Simulation summary

* Pu$_2$BaO$_4$ (space group Fd$\bar{3}$m, #227): r2SCAN total magnetic moment per atom 1.43 μ_B/atom
* BiCaSbO$_6$ (space group P$\bar{3}$1c, #163): r2SCAN ab-plane effective electron mass 0.43 m_e, c-axis electron effective mass 0.66 m_e